First-principles data

Crystal  Symmetry  Functional  Shear modulus [GPa]  Young's modulus [GPa]
Zr2Sc5B13  Pm, No. 6  r²SCAN  148  351
InLiSiTe4  P2221, No. 17  r2SCAN+rVV10  11  30
Co2Ti3O8  R-3m  r2SCAN+U  55  146
Bi2AsS2  C2/m, No. 12  r2SCAN+rVV10  23  57
Ti4Si2N3  P63/mmc  r²SCAN  130  324
LuSc22MoSe24S24  P1  r²SCAN  31  78
La4Ti3O12  P-1  r²SCAN  65  166
Co2ScSb  Fm-3m, No. 225  r²SCAN  80  203
NbHfBaKO6  F-43m, No. 216  r²SCAN  113  281
Ra(NO3)2  Pnma  r2SCAN+rVV10  6  16
AuTi2  I4/mmm, No. 139  r²SCAN  59  157
BaCaO4  C2/m, No. 12  r²SCAN  40  101
CdMgSr2Sb2Te  R3m, No. 160  r2SCAN+rVV10  26  64
PdMo2  C2/m, No. 12  r²SCAN  82  219
Ga4Zr5Si  Cmcm, No. 63  r²SCAN  79  196
V8NbSn2GdO28  P-1, No. 2  r²SCAN  28  55
AuScO2  P63/mmc  r²SCAN  44  121
Ni5Ac  P6/mmm, No. 191  r²SCAN  55  145
ZnPbF6  R-3, No. 148  r2SCAN+rVV10  25  61
Zn8FeGa3O9N3  P1  r²SCAN  52  140
ZrTl2TeO6  R3, No. 146  r²SCAN  18  45
PdCa4Se3  R-3m, No. 166  r2SCAN+rVV10  32  80
ZnIr2Ni5  P4/mmm, No. 123  r²SCAN  94  247
Ti9W9Re8Tc6  Fm-3m  GGA-PBEsol  134  345